DFT results

0.25 ML O(hcp)/Ru(0001)-(2×2), surface Ru atom (bonded to H, O and 9 Ru; 1.1 Å below the adsorbate-free surface's top heavy atom) beside the adsorbed product of the step Pt(MeCp)Me3 → C9H15Pt* + H* (Pt(MeCp)Me3 dissociates at a C-H bond of the ring's methyl), surface coverage 0.99 nm⁻² by r²SCAN+rVV10 (remark: the product may have lower forms) → bond length Ru-H 1.90 Å, bond length Ru-O 2.02 Å, shortest bond length Ru-Ru 2.58 Å, longest bond length Ru-Ru 2.82 Å
4H-SiC in P63mc, B on Si's site next to F on C's site, 4H polytype, charge 0, Cs symmetry by HSE06 at r²SCAN's lattice → mean distance from B to 3 C neighbours (for the defect's B) 1.647 Å, bond length F-Si (at the defect) 1.633 Å
trivalent carbon defect bonded to three silicon atoms near the interface of SiO2 on the polar faces of 4H-SiC, 0.8 Å into the 4H-SiC from interface 2, the C face, (000-1), of 4H-SiC against SiO2, total charge 0, reaction: among the atoms of C• + HCl, a step that breaks Cl-H and forms Si-Cl and O-H by r2SCAN (remark: one path at one site in one model; a more direct path may be much lower; only H's modes are counted; not checked against measurements) → zero-point correction to the forward barrier (with hydrogen) -0.048 eV, zero-point correction to the forward barrier (with deuterium) -0.034 eV, zero-point correction to the reverse barrier (with hydrogen) -0.134 eV, zero-point correction to the reverse barrier (with deuterium) -0.095 eV, zero-point correction to the reaction energy (with hydrogen) 0.086 eV, zero-point correction to the reaction energy (with deuterium) 0.061 eV
[Pb(C3H4N2)(OH)(H2O)2]+ (solvent: water), seesaw, singlet, ligand bound by 1 ring N, protonated at ring N; ligand, in any protonation state: imidazole by B3LYP-D4/C-PCM with 12 explicit outer waters → mean bond length from Pb to the ligand's ring N 2.452 Å, mean bond length from Pb to hydroxide 2.269 Å, mean bond length from Pb to water 2.609 Å, number of hydrogen bonds donated to the outer waters 6, number of hydrogen bonds accepted from the outer waters 3
single Pt atom adsorbed on Ir(111) by transition-state theory on r²SCAN+rVV10 (remark: this method missed its lab check on barriers) → rate per path of hopping in the easiest direction (25 °C) 2.3e+07 s⁻¹, rate per path of hopping in the easiest direction (100 °C) 2.2e+08 s⁻¹, rate per path of hopping in the easiest direction (250 °C) 2.8e+09 s⁻¹, rate per path of hopping in the easiest direction (400 °C) 1.2e+10 s⁻¹
the gas-phase dissociative electron attachment e⁻ + Ta(SH)2 → Ta(SH)⁻ + SH by B2GP-PLYP-D3(BJ)//ωB97X-D3(BJ) (remark: not checked against measurements; a ground state's spin is unsure; spin-contaminated) → thermochemical threshold energy at 0 K 3.14 eV
bare a-InGaZnO4, Cl atom (bonded to Ti) of intact adsorbed TiCl4, surface coverage 0.86 nm⁻² by PBEsol ΔSCF on r²SCAN+rVV10 geometries (remark: not checked against measurements; one small patch, and a learned potential made the glass) → core-level Cl 2p3/2 binding-energy shift (relative to Cl bonded to Ti in gaseous TiCl4) -1.85 eV
S at a subsurface interstitial site of the Ni/Si-terminated NiSi(111) surface, axes b < a < c, 1.3 S atoms/nm², most stable site up to 2.15 Å deep by RPBE on rescaled rev-vdW-DF2 geometries (remark: the same calculation in rev-vdW-DF2 missed its lab check on pure metals; a whole plane shifted sideways, so it may depend on the slab's size; metastable, as a structure with a displaced host atom lies over 1 eV lower) → absorption energy (S taken from gaseous H2S minus H2, negative if exothermic) 3.34 eV, energy relative to S on the surface 4.26 eV
gas-phase dissociation Si(nPr)Cl → Si(nPr) + Cl by PBE0-D3(BJ)//ωB97X-D3(BJ) (remark: not checked against measurements) → bond dissociation energy at 0 K 4.48 eV
β-silicon nitride, C at the N position, at the N site with 3 Si neighbors (average distance 1.73 Å), spin moment 1 μB in the 0 charge state and 0 μB in the -1 charge state, with the -1 charge state in a metastable structure by HSE06 (remark: such values missed their lab check) → emission width at 0 K (electron capture at charge 0) 0.65 eV, emission width at 0 K (hole capture at charge -1) 0.63 eV
calcium-doped Hf0.5Zr0.5O2 in the polar Pca2_1 phase, Ca on 3.12% of cation sites with compensating V_O on 1.56% of O sites, (001) film with ε_xx = ε_yy = +2% in the film plane, one Zr16Hf15CaO63 SQS supercell, all polar units switched together via the tetragonal phase by r²SCAN+rVV10 (remark: the tetragonal structure is no minimum here, so the path may pass by others) → mean travel of the anions relative to the cations 0.491 Å, effective charge of an anion over its travel -1.88 e
pair of neutral S and Rb atoms in vacuum, lowest-energy electronic solution found, head-on encounter, energy as E_CM by scalar-relativistic CCSD(T) (remark: not checked against measurements) → distance of closest approach (at 1000 eV) 0.528 Å, distance of closest approach (at 3000 eV) 0.3508 Å
the gas-phase protolysis RhCl(PF3)2 + HCOOH → Rh(HCOO)(PF3)2 + HCl by PBE0-D3(BJ)//ωB97X-D3(BJ) (remark: the same calculation in ωB97M-V missed its lab check on transition metals' reaction enthalpies) → reaction enthalpy at 298 K -13.1 kJ/mol
amorphous oxide with a metal composition of In:Ga:Zn = 3:1:2, H atom (neighbours Ga at 1.77 Å (which has 4 O), In at 1.83 Å (4 O); nearest O at 2.29 and 2.48 Å) at interstitial H (charge -1; as H on metal; nearest metals Ga at 1.8 Å, In at 1.8 Å, Zn at 2.9 Å, In at 3.0 Å and In at 3.3 Å) by LAK on r²SCAN geometries (remark: such values missed their lab check, which had only other elements; a learned potential made the glass; usually not the lowest form at this charge) → quadrupole coupling C_Q of ²H 0.056 MHz, field-gradient asymmetry η 0.49
unimolecular decomposition of InF2I(g) to InFI(g) and F(g) by CCSD(T)//ωB97X-D3(BJ) (remark: not checked against measurements) → bond dissociation energy at 0 K 4.48 eV
N replacing O in amorphous HfO2 between ruthenium (0001) electrodes, interface 1, 1.4 Å from the electrode's outermost plane, site bonded to 3 Hf and 1 Ru, 10.5×10¹³ /cm² by r2SCAN (remark: one site in one model; the defect moves or rebonds away from this site) → number of Bader electrons that the electrode gains from the defect -0.15, length of the N atom's shortest bond, to Ru 1.99 Å, Bader charge of the N atom -1.34 e